First-principles data

We ran GGA-PBEsol on DyCu2Si2(100) (space group I4/mmm, tetragonal) (3.9-Å-thick slab) and found that its E_vac − EF is 4.1 eV. When the (110) surface of Cr2FeAl (space group F-43m) (4.0 Å film) is calculated with WC (remark: doubtful), the E_vac − EF is 4.5 eV. When a (110) film of MgTiZn2 (roughly 9 Å in thickness, outermost Mg sites occupied by Cd) is calculated with GGA-PBEsol, the E_vac − EF is 4.7 eV. When the (100) surface of Ti3Zn2Ga (space group Cmmm) (7.9 Å film) is calculated with HSE06, the E_vac − EF is 4.1 eV. When a (110) film of MgScZr2 (thickness ≈ 9 Å) is calculated with vdW-DF2, the E_vac − EF is 3.0 eV. When the (110) surface of La4PdAg3 (space group P4/mmm) (7.9 Å film) is calculated with GGA-PBEsol, the E_vac − EF is 3.0 eV. We ran r²SCAN on Sc5Co(100) (space group C2/m, monoclinic) (10.1-Å-thick slab) and found that its E_vac − EF is 3.2 eV. When LaIr2GeP(100) (space group P4/nmm, tetragonal) (6.2-Å-thick slab) is calculated with MS0, the E_vac − EF is 3.9 eV. We ran HISS on a (100) film of FeCo4Ge (ca. 15 Å thick, in the ordered crystal's own setting, outermost Co sites occupied by Ir) (remark: doubtful: the cells may be in different spin or electronic states, so their differences needn't come from the stated change) and found that its E_vac − EF is 5.1 eV. We ran r²SCAN on Ir2Co3(110) (space group I4/mmm, tetragonal) (5.6-Å-thick slab) (remark: doubtful) and found that its E_vac − EF is 5.0 eV. We ran optB88-vdW on the (10-10) surface of Mg3Y3Au2Ga (space group P-62m) (13.1 Å film) and found that its E_vac − EF is 3.5 eV. We ran GGA-PBEsol on the (100) surface of WSi2C3 (space group Imm2) (9.1 Å film) and found that its E_vac − EF is 4.8 eV. When a (001) film of Au6Ag5In (thickness ≈ 12 Å, indexed as {110} in the underlying tetragonal cell, Hg substituted for the outermost Au) is calculated with HSE06 (remark: doubtful), the E_vac − EF is 4.2 eV. We ran HSE06 on YRh2Zn4(100) (space group P42/mnm, tetragonal) (7.4-Å-thick slab) and found that its E_vac − EF is 3.8 eV. We ran GGA-PBEsol on BaAu3Ge(100) (space group I4mm, tetragonal) (4.7-Å-thick slab) and found that its E_vac − EF is 3.5 eV. When MnFe2Ni(11-20) (space group P3m1, trigonal) (6.1-Å-thick slab) is calculated with HSE06 (remark: doubtful: the cells may differ in a second way, such as a distortion that only some of them made, so their differences needn't come from the stated change), the E_vac − EF is 3.5 eV.